Simulation summary

[r²SCAN] CCa₄N₄ (space group Pnma): electron effective mass along the b axis = 0.46 m_0, electron m* (∥ c) = 0.65 m_0, electron m* (∥ a) = 0.76 m_0